Computed values

EAM (force field) gives the (0 1 0) surface plane of ordered W$_{0.75}$Mo$_{0.25}$ in Cmmm (6.7 Å slab) a surface energy of 2.47 J/m². PET-MAD-S 1.6 (machine-learned potential) predicts that In$_2$AlGaP$_4$ in Cm has a volume of 22.9 Å³ per atom.